Calculated properties

With HSE06, we obtain for the (110) surface of zinc-blende InAs [F-43m] (4.3 Å film) a calculated band gap of 2.18 eV. When bulk InAs (F-43m) is measured, the band gap is 0.35 eV (bulk).
Calculations on the point defect Bi_Te (next to 3 In and 3 Sb) in a sheet of InSbTe₃ (1 of 12 replaced) with PET-OMAD-S (machine-learned potential) yield a ΔE_sub of 0.92 eV.
With PET-OMat-S (machine-learned potential), we obtain for GeSi₃C₃Sn [P3m1, #156] a mean atomic volume of 14.2 Å³ per atom.
Calculations on the neutral point defect Cd_Sn in CdZnSnO₄ [Imma, #74] (28-atom host supercell) with PBE yield a total spin moment m_s of the cell of 1.987 μB and a maximum local spin moment of 0.183 μB.
With r2SCAN, we obtain for Ga substituting for Si (site 6 of 9) in GeSi3 [Cm] (1 in 18) (remark: doubtful: it includes the strain energy of another functional's geometry) a ΔE_sub of 0.48 eV.
Calculations on TaNbN2 [Pmm2] with PBE yield a lattice parameter a of 2.891 Å, a lattice parameter b of 2.957 Å and a c-axis lattice parameter of 5.120 Å.
Calculations on the TiFeS₂(101̄0) surface [P3̄m1, #164] (11.6 Å thick film) with vdW-DF2 (remark: doubtful) yield a net magnetic moment μ of 0.56 μB per atom.
With r2SCAN+rVV10, we obtain for a freestanding sheet of Sb₂Te₃ [R3̄m, #166] (3-layer) a VBM depth below vacuum of 4.59 eV.